Computed values

Compound, Symmetry, Case, Method, Remark, Result
Nb3V, Fm-3m, "(1 1 0) face, 9.1-Å-thick slab", DFT-LDA, doubtful: it includes the strain energy of another functional's geometry, surface formation energy 2.39 J/m²
InAlAsSb, R3m, "(11-20) face, 10.8-Å-thick slab", HSE, -, ionization potential 5.16 eV